crystal  space group  system  theory  remark  lattice relaxation energy in charge state +1, starting from the relaxed structure of charge state 0 [eV]  Huang–Rhys factor on the q = +1 potential energy surface, starting from the q = 0 structure  effective vibrational quantum ħΩ at charge +1 along the generalized coordinate Q between charge states +1 and 0 [meV]  lattice relaxation energy in charge state 0, starting from the relaxed structure of charge state +1 [eV]  Huang–Rhys factor on the q = 0 potential energy surface, starting from the q = +1 structure  effective vibrational quantum ħΩ at charge 0 along the generalized coordinate Q between charge states +1 and 0 [meV]
zinc-blende GaAs  F-43m  Ga on As's site next to a vacancy of As, net spin 0 μB at charge +1 and 1 μB at charge 0, in a metastable form at charge 0  HISS  such values missed their lab check  0.49  43  11  0.75  49  15